Calculated properties

Au3LaO3 [R-3c] by r²SCAN -> mean atomic volume 18.1 Å³ per atom
AgK2F6 [I4/mmm], kelvin: 600 by PBEsol+DMFT on the frontier bands at 600 K, paramagnetic -> calculated electronic gap of the paramagnetic phase from dynamical mean-field theory applied to the frontier bands 5.2 eV, long-lived local moment along one axis from paramagnetic DMFT on the frontier bands 1 μB, instantaneous m_loc along one axis (DMFT, frontier bands) 1 μB